{"compound": "cubic lithium niobium ruthenium germanide (LiNbRuGe)", "space_group": "#216", "system": "on the lattice of LiNbRuSi", "method": "HSE06", "computed band gap [eV]": 0.97}
{"compound": "Hf6CoGa2", "space_group": "P-62m", "system": "at 16 GPa", "method": "PBEsol", "density of states within about 0.2 eV of the Fermi level [states/eV per atom]": 0.993}